Simulation summary

We ran HSE06 hybrid DFT on interstitial oxygen near the interface between amorphous HfO₂ and the underlying amorphous InGaZnO₄ (within amorphous InGaZnO₄, 1.4 Å off interface 1, attached to 1 O in charge state q = +2, to 1 Ga and 3 Zn in charge state q = -2) (remark: one site in one model; a metastable level; the glass itself may hold the carrier; the defect moves or rebonds away from this site; this method missed its lab check; includes rebonding) and found that its vertical level above valence band of amorphous InGaZnO4 (charge +1 to 0) is 3.38 eV, its relaxation energy after the vertical transition (charge +1 to 0) is 2.50 eV and its mass-weighted displacement ΔQ between the charge states (+1/0) is 30.8 amu^½ Å. We ran HSE06 hybrid DFT on oxygen vacancy near the a-SiO₂/a-InGaZnO₄ interface (model 2) (at a depth of 3.2 Å in amorphous InGaZnO₄ from interface 1, with 2 Ga and 1 Zn nearest neighbors) (remark: one site in one model; a metastable level; the glass itself may hold the carrier; not converged with the cell's size; this method missed its lab check; includes rebonding) and found that its vertical level above valence band of amorphous InGaZnO4 (charge +1 to 0) is 3.26 eV, its relaxation energy after the vertical transition (charge +1 to 0) is 1.27 eV, its vertical level above valence band of amorphous InGaZnO4 (charge 0 to +1) is 0.65 eV, its relaxation energy after the vertical transition (charge 0 to +1) is 1.34 eV and its mass-weighted displacement ΔQ between the charge states (+1/0) is 13.0 amu^½ Å. When interstitial oxygen near the interface between amorphous Al₂O₃ and the underlying amorphous InGaZnO₄ (2.3 Å into the amorphous Al2O3 from interface 1, bonded to 1 Al + 1 In + 1 O at charge +1, bonded to 2 Al + 1 In at charge -2) is calculated with HSE06 hybrid DFT (remark: one site in one model; includes a wider rearrangement of the stack; not converged with the cell's size; this method missed its lab check; includes rebonding), the vertical level above valence band of amorphous InGaZnO4 (charge +1 to 0) is 3.03 eV, the relaxation energy after the vertical transition (charge +1 to 0) is 1.98 eV and the mass-weighted displacement ΔQ between the charge states (+1/0) is 17.9 amu^½ Å.